First-principles data

rev-vdW-DF2 predicts that Cu(CF3C(O)CC(CF3)O) adsorbed on Cu(111) has a shortest Cu(adsorbate)–Cu(surface) bond length of 2.37 angstrom, a d(O_ads–Cu_surf), shortest of 2.00 angstrom, a d(C_ads–Cu_surf), shortest of 2.14 angstrom, a longest O–C bond in the adsorbed species of 1.31 angstrom, a maximum C-C bond length within the adsorbate of 1.56 angstrom and an internal Cu-O bond length of the adsorbate of 1.92 angstrom.
r2SCAN-D4//PBE0-D3(BJ) predicts that the gas-phase reaction B(SH)3 → B(SH)2 + SH (remark: not checked against measurements) has a bond dissociation energy at 298 K (as an enthalpy) of 401.2 kJ mol⁻¹.
DFT-r2SCAN gives a Mn-for-Hf substitution in baddeleyite-type hafnium dioxide a Mn local moment for q = -1 (PAW sphere) of 3.75 μB and a Mn local moment for q = -2 (PAW sphere) of 4.52 μB.
CCSD(T)//ωB97X-D3(BJ) predicts that the CoOF + F channel of gas-phase CoOF2 dissociation (remark: not checked against measurements; some of this molecule's thresholds have a large triples correction) has a bond strength (BDE, 0 K) of 2.84 eV.
DD-RSH-CAM gives interstitial N in rhombohedral YOF [R-3m] (remark: the guest may have taken a host atom's site) a nearest-neighbour distance d_NN of N (neighbour: Y), charge -3 of 2.18 angstrom.
DFT-r2SCAN predicts that InCuPt2 [P4/mmm] (remark: not checked against measurements) has an aa component of the squared intraband plasma frequency, (ħω_p,aa)² of 21.3 eV² and a c-axis Drude plasma energy squared of 39.0 eV².
DD-r2SCAN gives a Hg-for-Ga substitution in α-gallium(III) nitride (ground-state structure at each charge state q) (remark: not checked against measurements) a relaxation volume in charge state 0 of 10.0 Å^3, a strain derivative of the formation energy in charge state 0 under tensile biaxial strain in the (001) plane of -165 meV/%, a strain derivative of the defect formation energy for uniaxial stress along [100] (tensile strain positive), charge state 0, minimum over defect orientations of -85 meV/% and a highest slope of formation energy vs. tensile strain among defect orientations, uniaxial stress along [100], charge 0 of -41 meV/%.
HSE06 (partly with r2SCAN force constants) + T-matrix and Boltzmann transport gives an O-for-C substitution in 4H-silicon carbide (4H polytype, C(h) site, q = +1, 1 unpaired electron, no phonon-carrier scattering, defect concentration 1×10²⁰ cm⁻³, directionally averaged) (remark: the same calculation in r2SCAN missed its lab check on dopants that give free carriers; the defect's scattering is probably a little low; leaves out scattering by the defect's spin or reorientation; from a small supercell, whose images affect the defect strongly) a thermal conductivity (lattice part, 200 K) of 369 W/m·K, a thermal conductivity (lattice part, 400 K) of 158 W/m·K and a thermal conductivity (lattice part, 600 K) of 107 W/m·K.
r2SCAN ΔSCF on r2SCAN+rVV10 geometries predicts that a Mo atom (in Cl2MoO; bonded to O and 2 Cl, and to 2 O of the surface) of the adsorbed product of the step O-H* + O-MoOCl3* → (O)2MoOCl2* + HCl (earlier: MoOCl4 binds at O-H and loses Cl as HCl) on amorphous SiO2 with a surface OH density of 4.1 nm⁻² (at a coverage of 0.69/nm²) (remark: its lab check passed, but had no case like this; one small patch, and a learned potential made the glass; the surface is metastable, as it has a lower form; its calibration, in a metal, may not carry over; the product may have lower forms; less sure, as electrons probably drifted into a level that the hole pulls down; functionals disagree widely; less sure for a transition metal in a compound) has a BE(Mo 3d5/2) relative to E_vac of the surface prior to adsorption (single-line experimental calibration) of 239.43 eV.
DFT-r2SCAN gives the N dopant at the O site of amorphous Ga-Zn-O with cation ratio Ga:Zn = 1:2 (at the oxygen site with four zinc nearest neighbours at 1.96, 1.97, 1.99 and 2.00 Å prior to defect formation) (remark: a learned potential made the glass; not checked against measurements, and a related check on crystals missed; a single hole may be bound too weakly; one site in one model) an acceptor level (0/-) below E_c of 0.58 eV and an acceptor level (0/-) above E_v of 1.11 eV.
HSE06 on r2SCAN geometries gives the I2 stacking fault on (0001) in a random wurtzite Ga0.833In0.167N alloy (without segregation) (remark: the same calculation in r2SCAN missed its lab check) a specific fault energy of 78.3 mJ/m².
LAK on r2SCAN geometries gives an O atom (bonded to 2 Ga and 1 Zn; 2.32 Å from the defect) at interstitial H (charge +1; as a hydroxyl; nearest metals Ga at 2.4 Å, Ga at 2.5 Å, Zn at 2.7 Å, Ga at 3.0 Å and Ga at 3.1 Å) in amorphous InGaZnO4 (remark: such values missed their lab check; a learned potential made the glass) a ¹⁷O QCC (C_Q) of 5.34 MHz.
rev-vdW-DF2 gives the band of the Si-H stretch of SiH bonded to Ge and two Si (one mode per cell) at the reacting site after the step Si2H6(g) → Si2H5* + H* (at the two atoms of one dimer (bare Si and bare Ge)) on clean Si(001)-2×1 (2.4 nm² cell) (remark: not checked against measurements; the product may have lower forms) an I_IR per cell (E ⊥ surface) of 9.3 km/mol.
rev-vdW-DF2 gives an ordered monolayer of the alkyne C10H18 (R-C≡CH → RCC* + ½ H2, R = octyl) on unmodified TiN (100) surface (packing density 4.48 molecules/nm², 2 per supercell) (remark: not checked against measurements) a ΔE_rxn per molecule (vs uncoated surface + gas, negative if favourable) of -0.91 eV, an areal reaction energy ΔE/A (uncoated surface and gas as reference, ΔE < 0 favorable) of -4.1 eV/nm² and a work function of the bare surface of 3.19 eV.
DFT-HSE06 predicts that an O-for-Te substitution in hexagonal molybdenum ditelluride (remark: this charge state isn't settled) has a nearest-neighbour distance d_NN of O (neighbour: Mo), charge -1 of 2.04 angstrom and an off-center distance of the O dopant, charge state -1 of 0.83 angstrom.
binary-encounter-Bethe (BEB) theory on Hartree-Fock orbitals with an ωB97M-V threshold predicts that gaseous WOBr2 (name: dibromooxotungsten) (remark: not checked against measurements; Hartree-Fock's electronic state may differ from DFT's; a ground state's spin is unsure) has a Maxwellian electron-impact ionization rate coefficient at T_e = 2 eV of 3e-16 m³/s, a Maxwellian electron-impact ionization rate coefficient at T_e = 3 eV of 2.6e-15 m³/s, a Maxwellian electron-impact ionization rate coefficient at T_e = 5 eV of 1.8e-14 m³/s and a Maxwellian electron-impact ionization rate coefficient at T_e = 10 eV of 9.2e-14 m³/s.